Computed values

chalcopyrite AgAlS2, Bi_Ag defect, 1 of 8 replaced by optB88-vdW (remark: doubtful: it includes the strain energy of another functional's geometry) -> ΔE_sub 2.06 eV
InTe in I4/mcm, Sc substituting for In (4-fold site), 1 in 16 by PET-OMat-S (machine-learned potential) -> ΔE_sub -1.66 eV